LiZrNiIn (space group P-43m) by SG4 → density of states within about 0.4 eV of the Fermi energy 0.539 states/eV per atom, energy per atom referenced to the F-43m atomic arrangement 186.1 meV/atom
GeSi10C5 (space group P3m1), P = 16 GPa by DFT-HSE06 → density of states within about 0.4 eV of the Fermi energy 0.180 states/eV per atom
SnTaVS6 (space group P-31c) by TM → density of states within about 0.4 eV of the Fermi energy 0.438 states/eV per atom, spin polarization P close to the Fermi level 53.24 %, highest spin magnetic moment among all atomic sites 1.305 Bohr magnetons
TaMo3Se7Te (space group P3m1) by DFT (LDA) → density of states within about 0.4 eV of the Fermi energy 0.256 states/eV per atom